Compound; Space group; System; Theory; Remark; Result
Bi2O2Se (bismuth oxyselenide); I4/mmm; -; HSE06 hybrid DFT; -; computed least direct gap 2.20 eV
Ti(SeO3)2; P21/c; -; HSE06 hybrid DFT; -; computed least direct gap 4.03 eV
intermetallic CoIn8; P-62m; (0001) facet; r2SCAN meta-GGA; -; surface energy 0.46 J/m²
Cu2In2SeS3; C2; (30-1) facet; r²SCAN+rVV10; -; surface energy 0.67 J/m²
intermetallic OsIr7Be4Ga4; I4mm; non-spin-polarized; r2SCAN meta-GGA; -; computed band gap 0.00 eV
antiperovskite Sr3PbO; Pm-3m; -; r²SCAN+rVV10; -; "elongation of the equilibrium shape 1; flatness of the equilibrium shape 1; share of the equilibrium shape on its main form of face 55 %; mean surface energy of the equilibrium shape 0.86 J/m²; formation energy of a 5 nm particle -1.522 eV per atom; sphericity of the equilibrium shape 0.961"
CdIBr; R3m; -; HSE06 hybrid DFT; -; "computed least direct gap 3.18 eV; computed band gap with spin-orbit coupling 2.80 eV"
Mg8Sn8Sb15P; C2; -; HSEsol; -; computed band gap 1.05 eV
lithium gadolinium sulfide LiGd2S3; C2/c; -; r²SCAN+rVV10; -; "shear modulus 45 GPa; Young's modulus 112 GPa"
CsSrBr3 (cesium strontium bromide); Pnma; (010) facet; r²SCAN+rVV10; -; surface energy 0.27 J/m²
Mg4Pd5Sb4; P-43m; -; r²SCAN+rVV10; -; formation energy -0.63 eV per atom
intermetallic Ru3Rh; P63/mmc; (0001) facet; r2SCAN meta-GGA; -; work function 5.05 eV
Ca16Bi31SbO64; Cm; -; r²SCAN+rVV10; with spin-orbit coupling; energy above competing phases 43 meV/atom
cadmium beryllium rhodium oxide Cd16Be7RhO24; P1; (101) facet; r2SCAN meta-GGA; may be polar; surface energy 0.97 J/m²
cadmium zinc selenide Cd2ZnSe3; Imm2; (132) facet; r2SCAN meta-GGA; -; surface energy 0.38 J/m²
barium calcium antimonide Ba2CaSb2; P21/c; -; r²SCAN+rVV10; with most of the surface rearranged; "elongation of the equilibrium shape 1.03; flatness of the equilibrium shape 1.072; share of the equilibrium shape on its main form of face 25 %; mean surface energy of the equilibrium shape 0.60 J/m²; formation energy of a 5 nm particle -1.079 eV per atom; sphericity of the equilibrium shape 0.95"
CuCdIn4; P4/mcc; -; r2SCAN meta-GGA; -; bulk modulus 54 GPa
intermetallic Sc8OsPt2; C2/m; -; r2SCAN meta-GGA; -; energy of the cheapest swap of two unlike atoms 0.39 eV
intermetallic Lu2CoAl3; P63/mmc; (10-12) facet; r2SCAN meta-GGA; -; surface energy 1.65 J/m²
rubidium scandium sulfide RbSc3S4; P63/mmc; -; r2SCAN meta-GGA; -; "shear modulus 40 GPa; Young's modulus 101 GPa"
tetragonal zirconium oxysulfide; -; -; HSE06 hybrid DFT; -; computed band gap 1.63 eV
hafnium zirconium nitride Hf3Zr2N4; C2/m; -; GGA-PBEsol; -; magnetic moment 0.00 μB per atom
intermetallic Lu3Ni8Al; P63/mmc; (10-12) facet, non-spin-polarized; r2SCAN meta-GGA; -; surface energy 1.96 J/m²
strontium copper oxide SrCu2O2; I41/amd; -; r2SCAN meta-GGA; -; energy of the cheapest swap of two unlike atoms 2.07 eV